DFT results

At the B2GP-PLYP-D3(BJ)//ωB97X-D3(BJ) level, the gas-phase dissociative electron attachment e⁻ + C2F4 → CF2⁻ + CF2 (parent molecule: tetrafluoroethylene) (remark: not checked against measurements) shows a thermochemical threshold at 0 K of 2.74 eV.
According to r2SCAN+rVV10, the band of the symmetric Ge-H stretch of GeH3 bonded to Si (one mode per cell) at the reacting site after the step GeH4(g) → GeH3* + H* (at two bonded surface atoms (bare Si and bare Si)) on otherwise hydrogen-covered silicon (110) face (1.3 nm² cell) (remark: the product may have lower forms) has a band position (harmonic approximation) of 2113 cm-1, an anharmonic wavenumber ν̃_anh (Morse approximation) of 2036 cm-1 and a harmonic wavenumber after deuteration (H → D) of 1499 cm-1.
At the DFT (r2SCAN) level, a Zn atom (bonded to 5 O at 1.99 to 2.18 Å) in amorphous In-Ga-Zn oxide (In:Ga:Zn = 1:1:2) (defect-free, quenched sample 3) (remark: such values missed their lab check; a learned potential made the glass) shows a QCC C_Q for Zn-67 of 22.8 MHz and an EFG asymmetry parameter η of 0.05.
According to r2SCAN+rVV10, H₂O on beta-Si₃N₄ (0001) having 6.0 NH₂/nm² plus 6.0 NH/nm² (coverage 0.67 per nm², intact) (remark: not checked against measurements) has an electronic adsorption energy ΔE_ads, exothermic negative of -0.57 eV.
According to HSE06 on r2SCAN geometries, a Zn atom (neighbours O at 1.94, 1.94 and 2.00 Å; nearest metal Ga at 2.96 Å; 1.93 Å from the defect) at an O vacancy (charge +1; the missing O was bonded to 1 Ga and 2 Zn; nearest metals Ga at 1.8 Å, Zn at 1.9 Å, Zn at 2.6 Å, Zn at 2.8 Å and Zn at 2.9 Å) in Ga-Zn-O in the amorphous phase (Ga:Zn at. ratio 1:5) (remark: not checked against measurements; a learned potential made the glass; the isotropic part lacks core polarization; this form is never the stable one in HSE06) has an isotropic ⁶⁷Zn hyperfine coupling constant of 79.3 MHz, a ⁶⁷Zn hyperfine coupling Axx (smallest-magnitude principal value) of 71.2 MHz, a ⁶⁷Zn hyperfine principal value (intermediate in magnitude) of 73.9 MHz and a ⁶⁷Zn HFC tensor principal value of greatest magnitude of 92.8 MHz.
According to r2SCAN+rVV10, 3R-stacked bilayer MoS₂ (AbA BcB) (at +4% biaxial strain, sites lettered from the bottom, anions in capitals) (remark: not checked against measurements) has a perpendicular distance between facing atomic planes of neighbouring layers of 3.047 Å, an electrostatic potential of the top vacuum region relative to the bottom one of -66.1 mV, an interlayer shear phonon frequency with the layers treated as rigid of 22.1 cm-1, a rigid-layer compressional mode frequency of 37.0 cm-1, an EVB(K) − E_(VB−1)(K) of 70 meV and a difference in mean electrostatic potential at the atomic sites (upper layer minus lower) of -65.3 mV.
According to optB88-vdW//rev-vdW-DF2, C₂H₅(ads) → CH₃(ads) + CH₂(ads) on Rh(211) (remark: the same calculation in rev-vdW-DF2 missed its lab check) has a transition-state energy relative to the adsorbed reactant of 0.99 eV.
At the hybrid DFT (HSE06) level, Al_Ga with an additional F near the a-SiO₂/a-InGaZnO₄ interface, model 2 (2.3 Å into the amorphous InGaZnO4 from interface 1) (remark: one site in one model; the passivant doesn't stay bonded at the defect; this method missed its lab check) shows an isotropic O-17 hyperfine coupling constant of the atom with the largest spin density, charge state 0 of -55.9 MHz.